DFT results

When CaIr2GaSi (P4/nmm) is calculated with HSE06 hybrid DFT, the theoretical band gap is 0.00 eV. We ran OFR2 on Ta4Nb3W (P4/mmm) and found that its density of states within about 0.4 eV of the Fermi energy is 1.274 states/eV per atom. We ran HSE03 on the (11-20) surface of InGa2BAs4 (R3m) (3.9 Å film) (remark: doubtful: it includes the strain energy of another functional's geometry) and found that its surface energy γ is 0.31 J m⁻². We ran r2SCAN meta-GGA on O substituting for F in BaRhF6 (R-3m) (1 in 18) (remark: doubtful: the reference from which the result counts may be unsound) and found that its substitution energy is 1.67 eV. When orthorhombic Ag-In-Bi compound AgInBi (#71) is calculated with DFT (PBEsol), the density of states within about 0.2 eV of the Fermi energy is 0.408 states/eV per atom. When the (100) face of orthorhombic Pt₃Si (d_slab = 8.3 Å) is calculated with r2SCAN meta-GGA, the surface energy γ is 1.76 J m⁻². When an As atom occupying a Se lattice site (As_Se) (site 1 of 3) in tetragonal Mg₂Cd₃Se₅ (magnesium cadmium selenide) (#119) (1 out of 25) is calculated with PET-OMat-S (machine-learned potential), the substitution energy is 1.62 eV. We ran HISS on the (110) surface of Cs2RbFeF6 (Fm-3m) (9.7 Å film) and found that its theoretical band gap is 6.09 eV.